{"formula": "Mg3CdZn4O8", "sg": "P3m1", "case": "neutral Zn-on-Mg antisite (site 2 of 3), 48-atom cell", "xc": "r2SCAN", "mean outward shift of the defect site's first shell of neighbours [Å]": 0.010, "largest shift of a host atom [Å]": 0.017}
{"formula": "TiNb3", "sg": "Fm-3m", "case": "Va_Nb^0 defect (next to 8 Nb), 32-atom supercell", "xc": "r2SCAN", "mean outward shift of the defect site's first shell of neighbours [Å]": -0.259, "largest shift of a host atom [Å]": 0.259}
{"formula": "GeSi11", "sg": "C222", "case": "Va_Si^0 defect (site 3 of 5), 24-atom supercell", "xc": "r2SCAN", "mean outward shift of the defect site's first shell of neighbours [Å]": -0.019, "largest shift of a host atom [Å]": 0.097}
{"formula": "La2MnPt3As4", "sg": "P-4m2", "case": "neutral As vacancy (site 3 of 3), 30-atom cell", "xc": "r2SCAN", "remark": "not the ground state", "mean outward shift of the defect site's first shell of neighbours [Å]": -0.600, "largest shift of a host atom [Å]": 1.739}
{"formula": "IrRhCoAl3", "sg": "Pmm2", "case": "neutral Co vacancy (site 1 of 2), 48-atom cell", "xc": "PBEsol", "mean outward shift of the defect site's first shell of neighbours [Å]": -0.066, "largest shift of a host atom [Å]": 0.090}
{"formula": "Pt3Cu", "sg": "Cmmm", "case": "Cu_Pt^0 defect (next to 2 Cu and 10 Pt), 32-atom supercell", "xc": "r2SCAN", "mean outward shift of the defect site's first shell of neighbours [Å]": -0.029, "largest shift of a host atom [Å]": 0.033}
{"formula": "Ge2Sb4STe7", "sg": "Cm", "case": "neutral Sb vacancy (site 1 of 4), 42-atom cell", "xc": "rVV10", "mean outward shift of the defect site's first shell of neighbours [Å]": -0.042, "largest shift of a host atom [Å]": 0.178}
{"formula": "Sn2GeSi", "sg": "P63mc", "case": "Va_Sn^0 defect (next to 1 Ge and 3 Sn), 32-atom supercell", "xc": "r2SCAN", "mean outward shift of the defect site's first shell of neighbours [Å]": -0.515, "largest shift of a host atom [Å]": 0.578}
{"formula": "LuF3", "sg": "Pm-3m", "case": "Va_F^0 defect, 32-atom supercell", "xc": "HSE06", "mean outward shift of the defect site's first shell of neighbours [Å]": -0.019, "largest shift of a host atom [Å]": 0.019}
{"formula": "InPb2I5", "sg": "Fmmm", "case": "neutral I-on-Pb antisite (site 2 of 2), 32-atom cell", "xc": "r2SCAN", "mean outward shift of the defect site's first shell of neighbours [Å]": 0.073, "largest shift of a host atom [Å]": 0.529}
{"formula": "K2YSbS4", "sg": "P2/m", "case": "Va_S^0 defect (next to 2 Sb and 1 Y), 32-atom supercell", "xc": "r2SCAN", "mean outward shift of the defect site's first shell of neighbours [Å]": -0.103, "largest shift of a host atom [Å]": 0.295}
{"formula": "HfTa3C4", "sg": "I4/mmm", "case": "neutral C vacancy (next to 1 Hf and 5 Ta), 32-atom cell", "xc": "r2SCAN", "mean outward shift of the defect site's first shell of neighbours [Å]": 0.060, "largest shift of a host atom [Å]": 0.069}
{"formula": "Sn7SiGe8", "sg": "P1", "case": "Si_Sn^0 defect (site 1 of 7), 32-atom supercell", "xc": "r2SCAN", "mean outward shift of the defect site's first shell of neighbours [Å]": -0.157, "largest shift of a host atom [Å]": 0.189}
{"formula": "Nb2Cr3Si", "sg": "P63/mmc", "case": "Va_Cr^0 defect, 36-atom supercell", "xc": "r2SCAN", "mean outward shift of the defect site's first shell of neighbours [Å]": -0.043, "largest shift of a host atom [Å]": 0.073}
{"formula": "Au4In3Sb", "sg": "I4/mmm", "case": "Va_Au^0 defect (next to 5 In and 1 Sb), 32-atom supercell", "xc": "r2SCAN", "mean outward shift of the defect site's first shell of neighbours [Å]": 0.037, "largest shift of a host atom [Å]": 0.193}
{"formula": "Cd3HgTe4", "sg": "P3m1", "case": "Va_Cd^0 defect (site 3 of 3), 32-atom supercell", "xc": "r2SCAN", "mean outward shift of the defect site's first shell of neighbours [Å]": -0.185, "largest shift of a host atom [Å]": 0.250}
{"formula": "Ga2AlN2P", "sg": "P63mc", "case": "Va_Al^0 defect, 36-atom supercell", "xc": "r2SCAN", "mean outward shift of the defect site's first shell of neighbours [Å]": 0.391, "largest shift of a host atom [Å]": 0.471}
{"formula": "Tl2PdBr4", "sg": "P4/mmm", "case": "Tl_Pd^0 defect, 28-atom supercell", "xc": "r2SCAN", "mean outward shift of the defect site's first shell of neighbours [Å]": 0.267, "largest shift of a host atom [Å]": 0.286}
{"formula": "YTiNO2", "sg": "I212121", "case": "Va_Ti^0 defect, 40-atom supercell", "xc": "r2SCAN", "mean outward shift of the defect site's first shell of neighbours [Å]": -0.065, "largest shift of a host atom [Å]": 0.817}
{"formula": "MoRuIrO6", "sg": "P3m1", "case": "neutral Ru vacancy, 36-atom cell", "xc": "r2SCAN", "mean outward shift of the defect site's first shell of neighbours [Å]": 0.144, "largest shift of a host atom [Å]": 0.237}
{"formula": "MgZnGa", "sg": "C2/m", "case": "Va_Ga^0 defect, 24-atom supercell", "xc": "r2SCAN", "remark": "doubtful: a label or description may not fit the structure that was computed", "mean outward shift of the defect site's first shell of neighbours [Å]": -0.268}
{"formula": "In5N2P2Sb", "sg": "I-4m2", "case": "Va_N^0 defect, 30-atom supercell", "xc": "r2SCAN", "mean outward shift of the defect site's first shell of neighbours [Å]": -0.064, "largest shift of a host atom [Å]": 0.368}
{"formula": "MgLa12In3", "sg": "P4/mmm", "case": "Va_La^0 defect (site 1 of 5), 32-atom supercell", "xc": "r2SCAN", "mean outward shift of the defect site's first shell of neighbours [Å]": -0.097, "largest shift of a host atom [Å]": 0.656}
{"formula": "SnGeSi14", "sg": "R3m", "case": "neutral Si vacancy (site 14 of 14), 48-atom cell", "xc": "r2SCAN", "mean outward shift of the defect site's first shell of neighbours [Å]": -0.487, "largest shift of a host atom [Å]": 2.109}
{"formula": "WCrB", "sg": "Pnma", "case": "Va_W^0 defect, 24-atom supercell", "xc": "r2SCAN", "mean outward shift of the defect site's first shell of neighbours [Å]": -0.026, "largest shift of a host atom [Å]": 0.045}
{"formula": "GaAl4PSb4", "sg": "Cm", "case": "Va_Al^0 defect (next to 1 P and 3 Sb), 30-atom supercell", "xc": "PBEsol", "mean outward shift of the defect site's first shell of neighbours [Å]": -0.315, "largest shift of a host atom [Å]": 0.417}
{"formula": "LaAlGeO5", "sg": "C2/c", "case": "Va_Ge^0 defect, 48-atom supercell", "xc": "r2SCAN", "mean outward shift of the defect site's first shell of neighbours [Å]": 0.527, "largest shift of a host atom [Å]": 0.807}
{"formula": "ZrNb2Al", "sg": "P4/mmm", "case": "Va_Zr^0 defect, 32-atom supercell", "xc": "r2SCAN", "mean outward shift of the defect site's first shell of neighbours [Å]": -0.065, "largest shift of a host atom [Å]": 0.168}
{"formula": "RbCuC2", "sg": "P42/mmc", "case": "Va_C^0 defect, 32-atom supercell", "xc": "r2SCAN", "mean outward shift of the defect site's first shell of neighbours [Å]": -0.603, "largest shift of a host atom [Å]": 0.603}
{"formula": "Cd2HgSeTe2", "sg": "C2", "case": "Va_Hg^0 defect, 24-atom supercell", "xc": "PBEsol", "mean outward shift of the defect site's first shell of neighbours [Å]": -0.490, "largest shift of a host atom [Å]": 0.531}
{"formula": "IrCu2Al3", "sg": "P4/mmm", "case": "Al_Cu^0 defect, 24-atom supercell", "xc": "r2SCAN", "mean outward shift of the defect site's first shell of neighbours [Å]": 0.024, "largest shift of a host atom [Å]": 0.202}
{"formula": "NbWMo2", "sg": "Fm-3m", "case": "Mo_W^0 defect, 32-atom supercell", "xc": "r2SCAN", "mean outward shift of the defect site's first shell of neighbours [Å]": -0.001, "largest shift of a host atom [Å]": 0.002}